DFT results

1. BiTl<sub>3</sub>Te (space group P2<sub>1</sub>/m): r2SCAN+rVV10 DOS(E<sub>F</sub>) (with SOC) 0.11 per eV per atom
2. γ′-Co<sub>3</sub>Ta: DFT (r2SCAN) first-neighbor distance r(Ta–Co) 2.56 Å
3. RbK3Na2Br6 (space group C2/m): r2SCAN+rVV10 EFG V<sub>zz</sub> (Rb) -2.29 ×10²¹ V/m², (V<sub>xx</sub> − V<sub>yy</sub>)/V<sub>zz</sub> at the Rb site 0.39, absolute value of the nuclear quadrupole coupling constant of rubidium 7.40 MHz, maximum rubidium nuclear quadrupole resonance (NQR) frequency 3.79 MHz, EFG V<sub>zz</sub> (Na) 0.141 ×10²¹ V/m², (V<sub>xx</sub> − V<sub>yy</sub>)/V<sub>zz</sub> at the Na site 0.44
4. alpha-beryllium iodide: r2SCAN+rVV10 E<sub>f</sub> -0.64 eV/atom [lab value: BeI2 (phase not stated): formation enthalpy = -192.5 kJ/mol (298.15 K)]
5. MoTl<sub>2</sub>I<sub>4</sub>Cl<sub>2</sub> (space group P-1): r2SCAN+U+rVV10 average Bader charge of Tl 0.67 e, average Bader charge of Mo 1.43 e, average Bader charge of I -0.36 e, average Bader charge of Cl -0.67 e
6. HgAg<sub>2</sub>SiTe<sub>2</sub>Se<sub>2</sub> (space group Fmm2): r2SCAN+rVV10 elastic stiffness constant C<sub>44</sub> 13.9 GPa, elastic stiffness constant C<sub>55</sub> 20.3 GPa, elastic stiffness constant C<sub>66</sub> 8.7 GPa
7. SrCaBiCmO6 (space group P-1): DFT (r2SCAN) ⟨V<sub>Bader</sub>⟩(Sr) 16.5 Å3, ⟨V<sub>Bader</sub>⟩(Ca) 12.7 Å3, ⟨V<sub>Bader</sub>⟩(Bi) 12.7 Å3, ⟨V<sub>Bader</sub>⟩(Cm) 16.9 Å3, ⟨V<sub>Bader</sub>⟩(O) 15.0 Å3
8. SnTiGaCl<sub>6</sub> (space group C2): r2SCAN+U+rVV10 E<sub>hull</sub> 85 meV atom⁻¹, crystal density 3.02 g/cc, formation energy with SOC -1.340 eV/atom
9. ZnScSb<sub>2</sub> (space group Cm): DFT (r2SCAN) first-neighbor distance r(Zn–Sb) 2.76 Å, first-neighbor distance r(Sc–Sb) 2.96 Å
10. RhAlLi<sub>2</sub>O<sub>4</sub> (space group C2/m): hybrid DFT (HSE06) calculated minimum vertical gap between the valence and conduction bands 3.76 eV, calculated E<sub>g</sub> (with SOC) 3.68 eV
11. CrCs<sub>2</sub>BrCl<sub>5</sub> (space group Fmm2): r2SCAN+U+rVV10 J<sub>s</sub> 0.089 T, spin polarization ratio at the Fermi level 93 %
12. Cu<sub>2</sub>CaGeSi (space group I4mm): DFT (r2SCAN) average Bader charge of Ca 1.39 e, average Bader charge of Cu -0.21 e, average Bader charge of Ge -0.66 e, average Bader charge of Si -0.31 e